compound, symmetry, system, theory, remark, result
rhombohedral Al₄C₃, "R-3m, rhombohedral", "Na_Al center (1-fold site), 6.25% Na-doped", r2SCAN+D3(BJ), "doubtful: the moment doesn't fit the electron count, so bands are partly filled on this k-mesh", net spin moment of the cell 1.285 μB; largest spin moment on one atom 0.472 μB
Ga4 In2 P3 Sb3, "P3m1, trigonal", "neutral Ga_P center (next to 3 Ga and 1 In), 48-atom simulation cell, with respect to the elemental phases", r2SCAN meta-GGA, -, defect formation energy 1.39 eV
molybdenum phosphide (MoP), "P6₃/mmc, hexagonal", +1% biaxial strain in the (0001) plane, optB88-vdW, -, density of states within about 0.4 eV of the Fermi level 0.417 states/eV per atom
Ca-Pd-Au compound Ca₂PdAu, "P2₁/m, monoclinic", -, WC, doubtful: it includes the strain energy of another functional's geometry, energy of formation -0.74 eV/atom
Ca6 Hf1 S6 Se2, "Fm-3m, cubic", -, r2SCAN0, -, theoretical band gap 4.22 eV
Sr7Pd2Ag2, Imm2, "neutral Ag vacancy (8-fold site), 33-atom cell", SOGGA, -, density of states within about 0.4 eV of the Fermi level 0.623 states/eV per atom
Si2CGe, Fmm2, "(110) surface, 13.0 Å film", HSE06 hybrid DFT, -, theoretical smallest direct gap 0.814 eV
Hf2CSn, R3m, "neutral Hf vacancy (site 2 of 2), 28-atom cell", HSE06 hybrid DFT, -, density of states within about 0.4 eV of the Fermi level 0.279 states/eV per atom
titanium platinum telluride (TiPt₃Te₈), "P-3m1, trigonal", "neutral Vac_Te center (site 1 of 4), 36-atom simulation cell, with respect to the elemental phases", HSE06+D3(BJ), doubtful: it includes the strain energy of another functional's geometry, defect formation energy 2.26 eV
rhodium zinc antimonide (Rh₄Zn₃Sb), "I4/mmm, tetragonal", "(100) surface, t_film = 10.8 Å", DFT (PBEsol), -, work function 4.81 eV
Pd-Ag-Zn compound PdAgZn₂, "Fm-3m, cubic", "(110) surface, t_film = 10.8 Å", HISS, -, density of states within about 0.2 eV of the Fermi level 0.271 states/eV per atom
rubidium calcium zinc sulfide (Rb₂CaZn₂S₄), "C2/m, monoclinic", "neutral Rbᵢ center, 36-atom simulation cell, with respect to the elemental phases", optPBE-vdW, doubtful: it includes the strain energy of another functional's geometry, defect formation energy 2.39 eV
ordered W₀.₅Mo₀.₅, -, "(111)-oriented slab, ~7 Å thick, outermost W replaced by Nb", optB86b-vdW, -, work function 3.78 eV
strontium calcium iodide (Sr₂CaI₆), -, atomically thin sheet, r2SCAN meta-GGA, -, ionization energy 7.18 eV
Sc-Zr-Cu compound Sc₄ZrCu, "P4/mmm, tetragonal", -, DFT-LDA, -, density of states within about 0.4 eV of the Fermi level 1.398 states/eV per atom
Mg-Y-Au-Ga compound Mg₃Y₃Au₂Ga, "P-62m, hexagonal", "neutral Gaᵢ center, 27-atom simulation cell, with respect to the elemental phases", PET-OMAD-S (machine-learned potential), -, defect formation energy 1.23 eV
calcium nickel silicide (Ca₃Ni₄Si₄), "I-43m, cubic", "neutral Vac_Si center, cell size N_atoms = 33", DFT (PBEsol), -, density of states within about 0.4 eV of the Fermi level 0.511 states/eV per atom
TiRhZn, Cmcm, -, PET-OMat-S (machine-learned potential), -, volume 15.1 Å³/atom
lanthanum copper germanide (La₂Cu₃Ge), "Fmmm, orthorhombic", "neutral Ge_Cu center (site 2 of 2), cell size N_atoms = 36", r2SCAN meta-GGA, -, density of states within about 0.4 eV of the Fermi level 0.594 states/eV per atom
Sr-Au-Cu-Ga compound SrAu₄CuGa₂, "R-3m, rhombohedral", "Cd_Cu center, 1/4 substitution", DFT (PBEsol), -, density of states within about 0.4 eV of the Fermi level 0.345 states/eV per atom
Pd-Au-Zn compound Pd₈AuZn₂, "Immm, orthorhombic", "Cd_Zn center, 1/6 substitution", r2SCAN meta-GGA, -, substitution energy 0.58 eV
Cd1 K2 Si1 Te4, -, "(100)-oriented slab, thickness ≈ 13 Å, indices referred to the ordered cell", HSE12s, -, theoretical smallest direct gap 2.052 eV
LaCuO3, R-3c, "Cd substituting for Cu, 25% Cd", MN15-L, -, density of states within about 0.4 eV of the Fermi level 0.244 states/eV per atom
barium indium oxide (Ba₂InO₄), "I4/mmm, tetragonal", "(001) surface, t_film = 19.8 Å", SG4, -, density of states within about 0.2 eV of the Fermi level 1.283 states/eV per atom
silver platinum fluoride (Ag₂PtF₆), "R-3, rhombohedral", "Zn_Ag center, 1/8 substitution", DD-r2SCANH, -, theoretical widest gap near the Fermi level 2.809 eV; net spin moment of the cell 1 μB; largest spin moment on one atom 0.254 μB
Al1 Cl10 H4 In1, "P1, triclinic", -, rev-vdW-DF2, -, volume 23.2 Å³/atom
cesium beryllium phosphide (Cs₄BeP₂), "R-3m, rhombohedral", -, PBE0+SOC, -, bulk modulus 15 GPa
In3 N2 P1, "Cmc2₁, orthorhombic", "Ga_In center (site 3 of 3), 1/12 substitution", DFT (PBEsol), -, substitution energy -0.45 eV
magnesium lead tin sulfide (MgPbSnS₃), "P3m1, trigonal", "neutral Vac_Pb center, 24-atom simulation cell, with respect to the elemental phases", DFT-LDA, doubtful: it includes the strain energy of another functional's geometry, defect formation energy 1.17 eV
Co-Pd compound CoPd₅, "R32, rhombohedral", "Fe_Co center, 1/4 substitution", DFT (PBEsol), -, substitution energy -0.60 eV
(110) B2 N1 P1 surface, "Pmc2₁, orthorhombic", t_film = 7.5 Å, r2SCAN meta-GGA, -, surface energy 0.47 J/m2
S7 Se1 Sn3 Zr1, "P1, triclinic", "neutral Vac_S center (site 1 of 7), cell size N_atoms = 24", rVV10, -, theoretical gap between filled and empty levels 0.000 eV